Calculated properties

N12 predicts that MgLi2SiS4 [I-42m] has a static εr of 6.6.